Calculated properties

[r²SCAN] BaAu2O2 (I41/amd): electronic permittivity = 5.90, ionic permittivity = 12.9, refractive index = 2.43, birefringence = 0.016, reflectance below the gap = 0.174, electronic polarisability = 14.2 Å³ per formula unit
[r²SCAN] zinc metatitanate (R-3c, #167) (remark: has imaginary modes): electronic permittivity = 6.24, refractive index = 2.50, birefringence = 0.010, reflectance below the gap = 0.183, electronic polarisability = 7.76 Å³ per formula unit, highest polar longitudinal frequency = 748 cm-1
[r²SCAN] SrTiSi3O9 (P-6c2, #188): electronic permittivity = 3.09, ionic permittivity = 7.46, refractive index = 1.76, birefringence = 0.065, reflectance below the gap = 0.076, electronic polarisability = 17.7 Å³ per formula unit
[r²SCAN] sodium cadmium phosphate (Pnma, #62): electronic permittivity = 2.78, ionic permittivity = 3.99, refractive index = 1.67, birefringence = 0.038, reflectance below the gap = 0.062, electronic polarisability = 7.91 Å³ per formula unit
[HSE06] BiGa2Al(BO3)4 (C2): electronic permittivity = 3.51, refractive index = 1.87, birefringence = 0.094, reflectance below the gap = 0.093, electronic polarisability = 20.8 Å³ per formula unit
[r²SCAN] CuScS2 (P3m1): electronic permittivity = 9.35, ionic permittivity = 8.72, refractive index = 3.06, birefringence = 0.001, reflectance below the gap = 0.257, electronic polarisability = 12.7 Å³ per formula unit
[r2SCAN and r2SCAN+rVV10] C2H8B2F6LiNO (Cmcm, #63): electronic permittivity = 1.96, ionic permittivity = 1.30, refractive index = 1.40, birefringence = 0.008, reflectance below the gap = 0.028, electronic polarisability = 11.0 Å³ per formula unit
[HSE06] lithium hafnate (C2/c, #15): electronic permittivity = 3.57, refractive index = 1.89, birefringence = 0.110, reflectance below the gap = 0.095, electronic polarisability = 6.57 Å³ per formula unit
[r²SCAN] SnTe3O8 (Ia-3): electronic permittivity = 4.24, ionic permittivity = 60.2, refractive index = 2.06, birefringence = 0.000, reflectance below the gap = 0.120, electronic polarisability = 22.1 Å³ per formula unit
[HSE06] Ca2LaAgS4 (P2/m, #10): electronic permittivity = 5.29, refractive index = 2.30, birefringence = 0.048, reflectance below the gap = 0.155, electronic polarisability = 26.5 Å³ per formula unit
[r2SCAN+U and HSE06] MgNiPdF6 (P42nm, #102): electronic permittivity = 2.46, ionic permittivity = 2.79, refractive index = 1.57, birefringence = 0.043, reflectance below the gap = 0.049, electronic polarisability = 8.44 Å³ per formula unit
[HSE06] Eu2SiS4 (P21/m): electronic permittivity = 4.96, refractive index = 2.23, birefringence = 0.046, reflectance below the gap = 0.145, electronic polarisability = 22.5 Å³ per formula unit